First-principles data

## LiMnFe2O4 (space group P1)
r²SCAN+U results
ρ_calc: 5.05 g/cm^3